| Compound | Case | Method | Remark | Average nitrogen–hafnium distance for the bonds that attach the adsorbate to the surface [Å] | Average total Bader charge of the largest chemisorbed fragment of a molecule [e] | Change in cell dipole moment relative to the uninhibited surface, positive with the positive end outward [e Å] |
|---|---|---|---|---|---|---|
| amorphous HfO$_{2}$ surface with an OH density of 6.7 nm⁻² | inhibitor layer of pyrrole (bound by pyrrole + OH* → C4H4N* + H2O), 1.19 nm² slab cell, inhibitor loading 0.8 molecules/nm² | r2SCAN+rVV10 | one patch of a glass that a learned potential made | 2.19 | -0.69 | -0.16 |